Calculations on La4Y2O9 (space group P-3m1) with DFT (PBEsol) yield a lowest optical phonon at the zone centre (negative if imaginary) of 52.35 cm⁻¹, a mean electronic relative permittivity of 4.784, a mean lattice thermal conductivity at 300 K of 2.433 W/(m K), a lattice thermal conductivity across the c axis at 300 K of 2.488 W/(m K), a lattice thermal conductivity along the c axis at 300 K of 2.323 W/(m K) and a mean lattice thermal conductivity at 300 K with a single isotope of each element of 2.434 W/(m K). In the lab, Bi2O2Se (I4/mmm) shows a Poisson's ratio of 0.36, a longitudinal speed of sound of 3541 m/s and a transverse speed of sound of 1637 m/s. With PET-OMAD-S (machine-learned potential), we obtain for bismuth oxyselenide (space group I4/mmm, No. 139) an elastic constant C44 of 11.14 GPa, a Poisson's ratio (Hill average) of 0.339, a longitudinal speed of sound in a polycrystal of 3.589 km/s, a transverse speed of sound in a polycrystal of 1.773 km/s and an elastic Debye temperature of 225.3 K. With DFT (PBEsol), we obtain for AuAg2Sn (space group I-4m2) an elastic constant C13 of 105.4 GPa, an elastic constant C33 of 130.4 GPa, an elastic constant C44 of 34.95 GPa, a Drude plasma energy (mean over directions) of 6.217 eV, a Drude plasma energy (in the basal plane) of 6.593 eV and a Drude plasma energy (along c) of 5.389 eV. With r2SCAN meta-GGA, we obtain for ordered Al0.5InGa0.5O3 (space group P-6m2, No. 187) (remark: without LO-TO splitting) a highest zone-center phonon of 739 cm⁻¹. Calculations on diplatinum silicide (space group I4/mmm, No. 139) (-2.4% biaxial strain parallel to (100)) with r2SCAN meta-GGA yield a lowest optical phonon at the zone centre (negative if imaginary) of 153.3 cm⁻¹. With r2SCAN meta-GGA, we obtain for AgCuTi4 (space group P4/mmm, No. 123) a resistivity from phonons at 300 K (in the basal plane) of 38.28 μΩ cm, a resistivity from phonons at 300 K (along c) of 47.90 μΩ cm, an electron-phonon coupling constant λ of 0.338 and an electrons' mean free path at 300 K of 5.246 nm. Calculations on Mo2V (space group I4/mmm, No. 139) with rev-vdW-DF2 yield a density of states within about 0.2 eV of the Fermi level of 0.553 states/eV per atom and a mean Fermi velocity of 6.635 10⁵ m/s. With r2SCAN meta-GGA, we obtain for Ti4W5 (space group P-3m1) a density of states within about 0.2 eV of the Fermi level of 1.176 states/eV per atom. With HISS+SOC, we obtain for GaLa4PS2 (space group P2/m, No. 10) a density of states within about 0.2 eV of the Fermi level of 0.211 states/eV per atom. With r2SCAN meta-GGA, we obtain for FeNiCo (space group Imm2, No. 44) a density of 8.689 g/cm³, a mean distance to the nearest neighbour of 2.459 Å, a lattice constant a of 2.459 Å, a lattice constant b of 3.571 Å, a lattice constant c of 7.550 Å and a mean distance from the Fe site to its 12 nearest neighbours of 2.503 Å. Calculations on CuNi2Zr (space group I-4m2, No. 119) with DFT (PBEsol) yield a lowest optical phonon at the zone centre (negative if imaginary) of 150.8 cm⁻¹, a resistivity from phonons at 300 K (in the basal plane) of 6.539 μΩ cm, a resistivity from phonons at 300 K (along c) of 19.56 μΩ cm, an electron-phonon coupling constant λ of 0.139 and an electrons' mean free path at 300 K of 19.07 nm. With r2SCAN meta-GGA, we obtain for HfNi6Sn (space group P4/mmm) a lattice constant a of 3.697 Å, a lattice constant c of 7.353 Å, a density of 10.73 g/cm³ and a mean distance to the nearest neighbour of 2.606 Å. Experimentally, unstrained CrSi2 (P6222) has a density of 4.95 g/cm³ (300 K, bulk sample). Experimentally, unstrained CrSi2 (hexagonal, P6222) has a = 4.422, c = 6.351 Å. Calculations on C40 chromium disilicide (-0.5% biaxial strain parallel to (0001)) with r2SCAN meta-GGA yield a lattice constant a of 4.343 Å, a lattice constant c of 6.330 Å, a density of 5.211 g/cm³, a mean distance to the nearest neighbour of 2.453 Å, a shortest distance from Cr to its first shell of neighbours of 2.455 Å and a longest distance from Cr to its first shell of neighbours of 2.512 Å. Calculations on TiHf2Se3Te3 (space group P3m1, No. 156) with rVV10 yield a volume of 28 Å³ per atom. With PET-OMat-S (machine-learned potential), we obtain for SnZnCs2Te4 (space group I-42m, No. 121) a volume of 41 Å³ per atom. With r2SCAN meta-GGA, we obtain for HfSiGe2O8 (space group Cmm2, No. 35) (remark: without LO-TO splitting) a highest zone-center phonon of 882 cm⁻¹.